CaNi₄Cu [P6̄m2]
functional: r²SCAN
bulk modulus: 134 GPa

Tl₃Ce₃SnS₈ [R3̄m]
functional: r²SCAN+rVV10
nearest-neighbour bond length d(Sn–S): 2.65 Å
nearest-neighbour bond length d(Ce–S): 2.82 Å
nearest-neighbour bond length d(Tl–S): 3.22 Å

C₂₀H₁₈S₂ [Cmc2₁]
functional: r²SCAN
r2SCAN-calculated gap in the absence of spin-orbit effects: 3.44 eV

VPd₃Pt₂ [Cmmm]
functional: r²SCAN
worst-axis ρ0λ: 14.9 ×10⁻¹⁶ Ω m²
spin polarization of the current: 0.0 %